{"compound": "Cs4Sc3NpSe8", "space_group": "R-3m, no. 166", "method": "r2SCAN+rVV10", "Vzz at the Sc nucleus [×10²¹ V/m²]": 0.78, "asymmetry parameter of the electric field gradient at Sc": 0.75, "Sc quadrupolar coupling magnitude [MHz]": 4.17, "highest zero-field quadrupole resonance frequency of the Sc nuclei [MHz]": 0.839}
{"compound": "CaNiGe2", "space_group": "Cmcm", "method": "r2SCAN meta-GGA", "average atomic basin volume of calcium from Bader analysis [Å³]": 13.6, "average atomic basin volume of nickel from Bader analysis [Å³]": 15.5, "average atomic basin volume of germanium from Bader analysis [Å³]": 21.9}